Simulation summary

| Formula | Functional | Remark | Result |
|---|---|---|---|
| C diffusion along the Σ9 (221)[1-10] STGB in fcc Ir | RPBE | the same calculation in r2SCAN missed its lab check | sum of migration energy along [1-10] and any defect formation energy 0.58 eV; sum of migration energy along [11-4] and any defect formation energy 2.10 eV; activation energy in the easiest direction minus the bulk value -0.90 eV; segregation-corrected activation energy difference, Qgb + E_seg − Q_bulk (easiest direction) -2.42 eV |
| Si diffusion in bulk fcc Rh | PBEsol | the same calculation in r2SCAN missed its lab check | activation energy for diffusion (including any defect formation energy) 3.24 eV |
| Cl diffusion in bulk hcp Ru | RPBE | the same calculation in r2SCAN missed its lab check | activation energy for diffusion (including any defect formation energy) 3.82 eV |
| C diffusion along the Σ11 (332)[1-10] symmetric tilt grain boundary in fcc Cu | PBEsol | the same calculation in r2SCAN missed its lab check | sum of migration energy along [1-10] and any defect formation energy 0.78 eV; sum of migration energy along [11-3] and any defect formation energy 1.80 eV; activation energy in the easiest direction minus the bulk value -0.42 eV; segregation-corrected activation energy difference, Qgb + E_seg − Q_bulk (easiest direction) -1.38 eV |
| H diffusion in fcc Al along the Σ3 (112) symmetric tilt grain boundary with tilt axis [1-10] | r2SCAN | this method missed its lab check | sum of migration energy along [1-10] and any defect formation energy 0.13 eV; sum of migration energy along [11-1] and any defect formation energy 0.29 eV; activation energy in the easiest direction minus the bulk value -0.09 eV; segregation-corrected activation energy difference, Qgb + E_seg − Q_bulk (easiest direction) -0.43 eV |